Computed values

formula, space group, method, result
Cs2 Li2 Te4 V1, C222, HSE06 hybrid DFT, computed minimum direct band gap 1.21 eV
C12H12N2O3S, P-1, r²SCAN+rVV10, elastic tensor component C44 9.3 GPa; elastic tensor component C55 8.2 GPa; elastic tensor component C66 6.2 GPa; elastic tensor component C14 -1.4 GPa; elastic tensor component C15 -0.1 GPa; elastic tensor component C16 0.7 GPa
Ba2 O6 Rb3 U1, C2/m, r²SCAN+U, net magnetization 0.08 μB per atom
HfZrGa2, Amm2, r2SCAN meta-GGA, interband ε2 at 3 eV 13; interband ε2 at 5 eV 10